crystal  functional  remark  lg(k/s⁻¹) at 300 °C in 100 Pa of N2
gas-phase reaction SiH3OCH(CH3)2 → CH3C(CH3)O + SiH4  transition-state theory on ωB97M-V//PBE0-D3(BJ) with Lindemann falloff  this method missed its lab check on main-group rates  -13.0
gas-phase reaction Ti(N(CH3)2)2Cl2 → Ti(CH3NCH2)Cl2 + HN(CH3)2  transition-state theory on ωB97M(2)//PBE0-D3(BJ) with Lindemann falloff  the same calculation in ωB97M-V missed its lab check on main-group rates; the saddle lies below the separated products  -2.3